First-principles data

formula	symmetry	theory	remark	energy of mixing from TaSi3C4 and NbSi3C4 in the P3m1 structure [meV/atom]
trigonal Ta2NbSi9C12	P31m, No. 157	revPBE	doubtful: it includes the strain energy of another functional's geometry	0.145